Calculated properties

## pristine Ru(0001) against a methylated amorphous SiO$_{2}$ model of SiOCH bearing 2.8 Si-CH$_{3}$ and 1.4 OH groups per nm², initial uptake of (2,4-dimethylpentadienyl)(ethylcyclopentadienyl)ruthenium after the inhibitor acetylacetone (enol) (100 Pa; a full layer wherever it stays), precursor at 10 Pa
transition-state theory on r2SCAN+rVV10 (no better than guessing on published processes) results
remark: this method missed its lab check on sticking probabilities; first steps on ideal surfaces, not a film's selectivity; one patch of a glass that a learned potential made; the slab may have a lower form; this approach missed its lab check on selectivity; uptake on Ru(0001) may be too high; uptake on SiOCH may be too low
log10 of the uptake rate on Ru(0001) over that on SiOCH (250 °C): 0.2
log10 of the uptake rate on Ru(0001) over that on SiOCH (350 °C): -0.3